DFT results

a mean-field microkinetic model on r2SCAN+rVV10//rev-vdW-DF2 (worse than guessing on published processes) run on Rh thermal ALD on Rh(211) with Rh(C2H4)2(acac) as precursor, O3 as first co-reactant and H2 as second co-reactant, doses: 10 Pa for 2 s then 100 Pa for 10 s then 100 Pa for 10 s, with 5 s purges, acac: acetylacetonate (remark: this model missed its lab check; every site acts as a step edge in the model; the model has no sink for the precursor's carbon, so any that stays limits growth; saturation is unsure, as dense layers rebuild the surface; the slab's lower magnetic state isn't used; self-limited growth) finished: net growth per cycle (GPC) of Rh at 200 °C = 2.2 atoms/nm², net growth per cycle (GPC) of Rh at 300 °C = 2.0 atoms/nm², net growth per cycle (GPC) of Rh at 400 °C = 2.0 atoms/nm²